First-principles data

Task: estimate the HSE06 result for a vacancy of Si next to interstitial H in 4H-SiC [P63mc] (4H polytype, charge 0, spin 3/2, on the hexagonal site of Si, about C3v symmetry, nucleus: C with 4 Si at 1.88 to 1.89 Å, 2.91 Å from the atom with the most spin, mean of 6 alike) (remark: a state with opposed spins is lower; not HSE06's ground state).
Answer: principal ¹³C hyperfine value (smallest in size) 4.53 MHz, principal ¹³C hyperfine value (middle in size) 4.65 MHz, principal ¹³C hyperfine value (largest in size) 9.57 MHz and core-polarization part of the isotropic ¹³C hyperfine coupling -1.62 MHz